Computed values

vacuum-separated Hf₀.₅Zr₀.₅O₂ (001) slab containing 6 cation planes and constructed from the non-centrosymmetric orthorhombic structure (space group Pca2_1), polar c axis, alternating Hf and Zr planes, 2 H₂O adsorbed on each surface per 26 Å² cell, surfaces labeled by the as-cut polarization by r2SCAN+rVV10 (remark: not checked against measurements; the film left that phase as it relaxed, and what it became depends on the search) => mean distance from OH to its 2 neighboring cations at the surface with positive polarization charge 2.10 Å, mean q_Bader of OH bound to 2 cations (P+ surface) -0.66 e, mean bond distance to the cation for 1-coordinate H₂O on the positively polarised face 2.21 Å, average Bader charge qB of H₂O attached to 1 cation on the positively polarised face -0.01 e
3C-SiC in F-43m, Pt on Si's site, charge +2 by r2SCAN + T-matrix (remark: not checked against measurements; the defect's scattering is probably a little low; a weak resonance can come from the cell's size) => phonon-scattering resonance frequency f_res 3.4 THz
clean bixbyite In₂O₃(111), reaction In* + 3 HCl(g) + 2 CO(g) → In vacancy holding 3 H + InCl3(CO)2(g) at a top In atom (originally bonded to 5 O), surface area of 1.78 nm² per cell by ωB97M-V//r2SCAN+rVV10 (remark: not checked against measurements) => net reaction energy per atom removed -1.95 eV
one Co atom on free-standing graphene with a six-atom hole (one ring) whose 6 rim atoms are replaced by N, where it lands by r2SCAN+rVV10 (remark: this method missed its lab check) => magnitude of z relative to the sheet midplane 0.00 Å
the reaction Ti(CH3)* → Ti* + CH3* on N/Ti-terminated TiN(100) by r2SCAN+rVV10//rev-vdW-DF2 (remark: this method puts whole depositions too far uphill) => reaction energy at infinite separation of the adsorbed species 1.10 eV
bare (0001) face of ruthenium, reaction EtSH → C2H5S* + H* (EtSH = ethanethiol), 1.01 nm² supercell, gas pressure 10 Pa by transition-state theory on r2SCAN+rVV10 (remark: this method missed its lab check on sticking probabilities) => log₁₀ of the net reaction rate per surface site (s⁻¹) at 150 °C, side reactions ignored 4.5, log₁₀ of the net reaction rate per surface site (s⁻¹) at 250 °C, side reactions ignored 4.5, log₁₀ of the net reaction rate per surface site (s⁻¹) at 350 °C, side reactions ignored 4.4, log₁₀ of the net reaction rate per surface site (s⁻¹) at 450 °C, side reactions ignored 4.4
am-InGaZnO₄, Ga atom (bonded to 4 O; 2.66 Å from the defect) at interstitial H (charge -1; as a hydroxyl; nearest metals In at 2.5 Å, Ga at 2.6 Å, Ga at 2.7 Å, In at 2.8 Å and Ga at 2.9 Å) by HSE06 on r2SCAN geometries (remark: such values missed their lab check; a learned potential made the glass; metals trap two of the electrons, and in HSE06 such forms are almost never as stable as charge +1) => NQCC C_Q for Ga-71 27.3 MHz
amorphous Al2O3 between W(110) electrodes with 6.2 more O per nm², W atom (bonded to 2 O at 2.25 to 2.33 Å and 6 W at 2.59 to 3.26 Å; in the electrode's outer plane) in a stack by r2SCAN ΔSCF (remark: atoms' shifts narrowly missed their lab check; one small model of the interface; the stack has a lower, rebuilt form) => tungsten 4f7/2 photoelectron binding energy Eb below the Fermi level, calibrated to one experimental reference line 31.26 eV, shift in W 4f binding energy from its average over the electrode's interior tungsten atoms 0.15 eV
a-HfO₂/a-SiO₂ between TiN(001) electrodes with 1.7 extra O atoms per nm², N atom (bonded to 1 Ti at 1.91 Å and 2 Hf at 1.96 to 2.07 Å; 0.1 Å from the defect's centre; 2.0 Å into the amorphous HfO2 from the electrode's outer plane) at an O vacancy (2.1 Å into the amorphous HfO2 from the electrode's outer plane) in a stack by r2SCAN ΔSCF (remark: atoms' shifts narrowly missed their lab check; one small model of the interface; includes a wider rearrangement of the stack; atoms move off their sites) => nitrogen 1s photoelectron binding energy Eb below the Fermi level, calibrated to one experimental reference line 395.77 eV, shift in the nitrogen 1s binding energy from its average in the interior of the electrode in the structure without the defect -1.41 eV
O-vacancy defect in a-In-Ga-Zn-O of metal composition In:Ga:Zn = 4:1:1 (atomic), Δμ = 0 relative to ½O₂, EF = CBM, sample 2 with 174 atoms by HSE06 (remark: a learned potential made the glass; not checked against measurements; corrected for the glass's own relaxation) => defect formation energy at the lowest-energy site, q = +2 1.77 eV
Ir/InSe monolayer with one upper-face Se monovacancy (one Ir atom, no substrate) by HSE06+rVV10 on r2SCAN+rVV10 geometries (remark: not checked against measurements; a trap on the path costs more to leave; from below, a trap on the path costs more to leave) => through-sheet diffusion barrier from above, starting at the landing site 1.32 eV, Ea for penetration of the sheet from below, from the landing site 0.45 eV
β-Ga2O3 in C2/m, vacancy of O next to a vacancy of O, on the O site with 3 Ga neighbours at a mean 1.87 Å and the O site with 3 Ga neighbours at a mean 1.87 Å, net spin 1 μB at charge +1 and 0 μB at charge 0, in a metastable form at charge +1 by HISS (remark: one charge is never the lowest (negative U); this method missed its lab check) => (1+/0) level relative to the valence band maximum 2.62 eV, (1+/0) level's depth below the conduction band minimum 2.77 eV
Si–N bond cleavage in the silicon nitride cluster model Si(OH)₃-NHSiH₃ by two HF molecules in aqueous solution, 3 extra explicit H2O, [preassociated etchant] = 1 M, associative mechanism by ωB97M-V/SMD//B3LYP-D4 (remark: this method missed its lab check; ωB97M-V's Si-N barriers are far below those from measured etch rates) => gas-phase electronic term ΔE‡_gas of the Gibbs energy of activation at 25 °C -30.3 kJ/mol, implicit-solvent correction to the activation free energy at 25 °C -7.3 kJ/mol, contribution of the zero-point energy change to the free energy of activation at 25 °C 13.9 kJ/mol, finite-temperature enthalpy correction to the Gibbs free energy barrier (without ZPVE) at 25 °C -2.3 kJ/mol, entropic component of the activation free energy (−TΔS, 25 °C) 58.3 kJ/mol
rutile-phase TiO₂ containing 1 Al in place of Ti and 1 F in place of O per 8 formula units, +2% biaxially strained (110) film, most favorable arrangement found, P1 structure, a ≤ b in the ideal rutile setting, single-domain fixed-strain response at 0 K by r2SCAN+rVV10 with PBEsol's Born charges and ε∞ (remark: this method missed its lab check; the cell is polar, so this may be a frozen ferroelectric's response; r2SCAN+rVV10 missed a lab check of how strain shifts anatase's soft mode; undoped rutile TiO2 comes out much too soft) => P_ind normal to the film (E = 1 MV/cm, softer sense) 7.76 μC/cm2, stored energy density at an out-of-plane field of 1 MV/cm in the softer direction 4.07 J/cm³
loss of H⁻ from gaseous PdH₂⁻ to give PdH by ωB97M-V//ωB97X-D3(BJ) (remark: not checked against measurements) => dissociation energy D_0 2.60 eV
gas-phase dissociation Ta(vinyl)Cl4 → Ta(vinyl)Cl3 + Cl by ωB97M-V//ωB97X-D3(BJ) (remark: not checked against measurements) => bond dissociation energy at 0 K 3.68 eV